Computed values

Crystal & Space group & Functional & Average distance from C to its 4 nearest neighbors [Å] \\
\hline
Sn$_{2}$Si$_{6}$GeC$_{7}$ & Imm2, #44 & DFT (PBE) & 2.025 \\